DFT results

## In5MnPt6 [Immm]
HSE06 results
calculated energy gap: 0.0 eV

## La4CoBiSb [Amm2, #38], [100] axis strained uniaxially by +3%
SOGGA11 results
DOS within ~0.2 eV of E_F: 0.711 states/eV per atom

## PtZr2S3Se3 [R3]
rev-vdW-DF2 results
calculated energy gap: 0.8 eV

## CaAgSn2 [P4/nmm, #129]
HSE06 results
bulk elastic modulus: 46 GPa